Li2ZnCl4 (Cmmm) by r2SCAN meta-GGA → optical dielectric constant calculated with r2SCAN 3.01
monoclinic niobium oxydichloride (C2/m, monoclinic) by r2SCAN meta-GGA → optical dielectric constant calculated with r2SCAN 5.16
β-scandium oxyhydroxide by r2SCAN meta-GGA → optical dielectric constant calculated with r2SCAN 3.83
brucite magnesium dihydroxide (P-3m1, trigonal) by r2SCAN meta-GGA → optical dielectric constant calculated with r2SCAN 2.51; vs experiment: electronic permittivity = 2.5 (brucite, single crystal, along c, square of measured refractive index)